First-principles data

According to HSE06+D3(BJ), BrIMg2Se [C2/m] (remark: doubtful: it includes the strain energy of another functional's geometry) has an energy of mixing from Mg2SeI2 and Mg2SeBr2 in the P-3m1 structure of 0.325 meV/atom.